compound & case & theory & remark & log10 of the desorption rate constant in s⁻¹ (200 °C) & log10 of the desorption rate constant in s⁻¹ (300 °C) & log10 of the desorption rate constant in s⁻¹ (400 °C) \\
\hline
C2H4 adsorbed on Al-terminated RuAl(100) & - & detailed balance with unit sticking on rev-vdW-DF2 & this method missed its lab check on binding energies & 6.8 & 8.5 & 9.7 \\
Al/Co-terminated CoAl(110) with adsorbed HCHO & - & detailed balance with unit sticking on optB88-vdW//rev-vdW-DF2 & the same calculation in rev-vdW-DF2 missed its lab check on binding energies & 0.6 & 3.5 & 5.6 \\
Al(CH$_{3}$CH(CH$_{2}$)CH$_{3}$)F$_{2}$* on Al/Rh-terminated RhAl(110) & - & detailed balance with unit sticking on RPBE//rev-vdW-DF2 & the same calculation in rev-vdW-DF2 missed its lab check on binding energies & 8.4 & 10.1 & 11.3 \\
adsorbed Al(CH$_{3}$)$_{2}$Br on Mo(111) & - & detailed balance with unit sticking on RPBE//rev-vdW-DF2 & the same calculation in rev-vdW-DF2 missed its lab check on binding energies & -4.1 & -0.2 & 2.6 \\
ZrCl3 adsorbed on Si-terminated ZrSi2(021) (axes c < a < b) & - & detailed balance with unit sticking on RPBE//rev-vdW-DF2 & the same calculation in rev-vdW-DF2 missed its lab check on binding energies & -3.3 & 0.3 & 2.9 \\
CH3I adsorbed on Si-terminated C49-TiSi2(021) (axes a < c < b) & - & detailed balance with unit sticking on optB88-vdW//rev-vdW-DF2 & the same calculation in rev-vdW-DF2 missed its lab check on binding energies & 9.9 & 10.7 & 11.3 \\
SiCl2I2 adsorbed on Si-terminated Mo3Si(110) & - & detailed balance with unit sticking on RPBE//rev-vdW-DF2 & the same calculation in rev-vdW-DF2 missed its lab check on binding energies & 11.7 & 12.6 & 13.3 \\
BH$_{2}$OC(CH$_{3}$)(CHC(CH$_{3}$)(O))/Cu(111) & - & detailed balance with unit sticking on r²SCAN+rVV10//rev-vdW-DF2 & the same calculation in rev-vdW-DF2 missed its lab check on binding energies & 10.6 & 11.7 & 12.5 \\
AlH2Cp adsorbed on Al-terminated γ-TiAl(110) & - & detailed balance with unit sticking on optB88-vdW//rev-vdW-DF2 & the same calculation in rev-vdW-DF2 missed its lab check on binding energies; a bond is so stretched that an adsorbate may be little more than its pieces; some starts fell apart, so it may be short-lived & -4.8 & -0.9 & 1.8 \\
MoO$_{2}$I$_{2}$ adsorbed on Si-terminated t-MoSi$_{2}$(112) & - & detailed balance with unit sticking on rev-vdW-DF2 & this method missed its lab check on binding energies; the surface itself rearranges; some starts fell apart, so it may be short-lived & -15.6 & -9.7 & -5.6 \\
NbF$_{5}$ adsorbed on the Si-terminated NbSi$_{2}$(10$\bar{1}$2) surface & - & detailed balance with unit sticking on optB88-vdW//rev-vdW-DF2 & the same calculation in rev-vdW-DF2 missed its lab check on binding energies & 9.8 & 11.1 & 12.0 \\
adsorbed CH$_{3}$CHCH$_{2}$ on W(110) & - & detailed balance with unit sticking on r²SCAN+rVV10//rev-vdW-DF2 & the same calculation in rev-vdW-DF2 missed its lab check on binding energies & -5.6 & -1.6 & 1.3 \\
CH$_{3}$CH$_{2}$CH$_{2}$CH$_{3}$ adsorbed on Ru/Si-terminated CsCl-type RuSi(110) & - & detailed balance with unit sticking on r²SCAN+rVV10//rev-vdW-DF2 & the same calculation in rev-vdW-DF2 missed its lab check on binding energies & 10.2 & 11.2 & 11.8 \\
SiCl$_{3}$I adsorbed on Si-terminated PtSi(011) (axes b < a < c) & - & detailed balance with unit sticking on r²SCAN+rVV10//rev-vdW-DF2 & the same calculation in rev-vdW-DF2 missed its lab check on binding energies & 11.7 & 12.4 & 13.0 \\
AlH3 adsorbed on Ir(111) & - & detailed balance with unit sticking on RPBE//rev-vdW-DF2 & the same calculation in rev-vdW-DF2 missed its lab check on binding energies; a bond is so stretched that an adsorbate may be little more than its pieces & -21.3 & -14.8 & -10.2 \\
cyclo[C(CH$_{2}$CH$_{3}$)CH$_{2}$CH$_{2}$CH$_{2}$CH](ads) on IrAl(110), Al/Ir-terminated & - & detailed balance with unit sticking on optB88-vdW//rev-vdW-DF2 & the same calculation in rev-vdW-DF2 missed its lab check on binding energies & 6.2 & 8.2 & 9.7 \\
CH$_{3}$NH$_{2}$/ScSi(010) (Sc/Si-terminated, axis convention c < a < b) & - & detailed balance with unit sticking on r²SCAN+rVV10//rev-vdW-DF2 & the same calculation in rev-vdW-DF2 missed its lab check on binding energies; the program warned about an electronic state & 3.8 & 5.8 & 7.3 \\
SiClI$_{3}$ adsorbed on the Si-terminated NiSi$_{2}$(111) surface & - & detailed balance with unit sticking on optB88-vdW//rev-vdW-DF2 & the same calculation in rev-vdW-DF2 missed its lab check on binding energies & 9.1 & 10.4 & 11.4 \\
Ru(dmpd)2 adsorbed on Ru(10-15) & dmpd: 2,4-dimethylpentadienyl & detailed balance with unit sticking on optB88-vdW//rev-vdW-DF2 & the same calculation in rev-vdW-DF2 missed its lab check on binding energies; some starts fell apart, so it may be short-lived & -30.7 & -22.2 & -16.3 \\
SiH2Cl2 adsorbed on Co/Si-terminated CoSi2(110) & - & detailed balance with unit sticking on r²SCAN+rVV10//rev-vdW-DF2 & the same calculation in rev-vdW-DF2 missed its lab check on binding energies; some starts fell apart, so it may be short-lived & 11.5 & 12.2 & 12.6 \\
SiHF$_{3}$* on NiSi(010) (Ni/Si termination, cell with b < a < c) & - & detailed balance with unit sticking on optB88-vdW//rev-vdW-DF2 & the same calculation in rev-vdW-DF2 missed its lab check on binding energies; some starts fell apart, so it may be short-lived & 12.2 & 12.8 & 13.2 \\
HCHO adsorbed on Si-terminated MnP-type RhSi(011) (axes b < a < c) & - & detailed balance with unit sticking on rev-vdW-DF2 & this method missed its lab check on binding energies & 0.8 & 3.7 & 5.6 \\
Cu(Me-amd) adsorbed on Al-terminated θ-CuAl2(001) & Me-amd: N,N'-dimethylacetamidinate & detailed balance with unit sticking on RPBE//rev-vdW-DF2 & the same calculation in rev-vdW-DF2 missed its lab check on binding energies; some starts fell apart, so it may be short-lived & -15.6 & -9.5 & -5.3 \\
adsorbed HF on Co(0001) & - & detailed balance with unit sticking on rev-vdW-DF2 & this method missed its lab check on binding energies & 11.9 & 12.1 & 12.2 \\